Compound & System & Functional & Remark & s-like net spin within the atom's PAW radius [electrons] & p-projected spin density integrated over the atomic PAW sphere [electrons] & d-projected spin population within the atomic PAW sphere [electrons] \\
\hline
amorphous InGaZnO4 of low density (4.75 g/cm³) & In atom (neighbours O at 2.09, 2.11, 2.12 and 2.22 Å; nearest metal Ga at 3.08 Å; 1.76 Å from the defect) at an O vacancy (charge +1; the missing O was bonded to 1 In and 2 Ga; nearest metals In at 1.8 Å, Ga at 1.8 Å, Ga at 2.8 Å, Ga at 3.2 Å and Zn at 3.6 Å) & HSE06 on r2SCAN geometries & a learned potential made the glass; this form is never the stable one in HSE06 & 0.054 & 0.041 & 0.012 \\